Ga3AlN3Sb (space group Pmm2) was studied in HSEsol, where its theoretical bandgap energy equals 0.00 eV.

Within HSE06@PBE, KI (space group Cmcm) (in the TlI lattice) is found to have a theoretical bandgap energy of 4.68 eV. In the lab, unstrained KI (B1 (NaCl-type), Fm-3m) shows a band gap of 6.2 eV.

Au2Ge (space group P6_3/mmc) (in the Au2In lattice) was studied in PBE, where its theoretical bandgap energy equals 0.00 eV.

SnPdZr (space group F-43m) ((111) plane strained biaxially by -1.5%) was studied in GW (G₀W₀@PBE), where its theoretical bandgap energy equals 0.63 eV.

zinc-blende BeS (space group F-43m) was studied in r²SCAN, where its theoretical bandgap energy equals 3.61 eV. Measurements on it find a band gap of 5.5 eV.

Within WC, SnZr2HfS8 (space group C2/m) is found to have a theoretical bandgap energy of 0.00 eV.

Within HSEsol, AlGa3As4 (space group P3m1) (at a pressure of 4 GPa) is found to have a theoretical bandgap energy of 1.48 eV. Experimentally, Ga0.75Al0.25As (alloy, F-43m) has a band gap of 1.81 eV (film, 300 K, direct, reflectivity).

Within HSE06, a 2D sheet of MoSTe is found to have a theoretical bandgap energy of 1.68 eV.

Within GW (G₀W₀@PBE), 4H-GeC is found to have a theoretical bandgap energy of 2.83 eV.

CdMg4O5 (space group I4/m) was studied in HSEsol, where its theoretical bandgap energy equals 3.73 eV.

SnCdO2 (space group P4mm) (at a pressure of 4.5 GPa) was studied in HSE06@PBE, where its theoretical bandgap energy equals 0.72 eV.

PtRb2Si2 (space group P-3m1) was studied in HSE06 (remark: doubtful: the step to a band edge, which was taken from another method's bands, may not hold here), where its theoretical bandgap energy equals 0.40 eV.

Within HSE03, a 2D sheet of SnSSe (in the WSSe lattice) is found to have a theoretical bandgap energy of 0.00 eV.

Within PBE, GaIn5N6 (space group Pmm2) ((001) plane strained biaxially by +3%) is found to have a theoretical bandgap energy of 0.00 eV.

ZnCdMg4As4 (space group Pm) ((100) plane strained biaxially by -1.5%, remaining dimensions unchanged) was studied in PBEsol, where its theoretical bandgap energy equals 0.44 eV.

Within B3LYP, ZnCdSeTe (space group Pmm2) ((100) plane strained biaxially by -0.8%) is found to have a theoretical bandgap energy of 1.71 eV.